Compound, Case, Functional, net atomic charge from Bader analysis for one O atom 1.3 Å from the center of the defect [e], net atomic charge from Bader analysis for one Hf atom 2.2 Å from the center of the defect [e], net atomic charge from Bader analysis for one Hf atom 2.4 Å from the center of the defect [e], net atomic charge from Bader analysis for one O atom 2.7 Å from the center of the defect [e], ⟨q_Bader⟩ over 2 O atoms at 2.9 Å from the defect centre [e], Bader charge of one O atom 3.0 Å from the defect center (lower value of the 2 types at that distance) [e]
monoclinic HfO2, "Ba–F defect pair (Ba(Hf)–F(i)), -3 charge state, on the oxygen site with 3 hafnium neighbors between 2.04 and 2.14 Å", r2SCAN, -1.28, 2.63, 2.61, -1.28, -1.33, -1.35